DFT results

AM05 predicts that MgCdS2 (space group P3m1) (on the lattice of MgZnS2) has a calculated smallest direct gap of 2.262 eV. HSE06 hybrid DFT gives Mg$_{4}$WTe$_{3}$O$_{16}$ (space group C2, monoclinic) (-1% biaxial strain in the (001) plane) a volume of 10.8 Å³/atom. AFQMC predicts that SrSO (space group Imm2, orthorhombic) has a cohesive energy of 4.378 eV/atom. vdW-DF-cx predicts that AgCu$_{2}$AlTe$_{4}$ (space group I$\bar{4}$2m, tetragonal) (remark: doubtful: it includes the strain energy of another functional's geometry) has a formation energy of -0.10 eV/atom.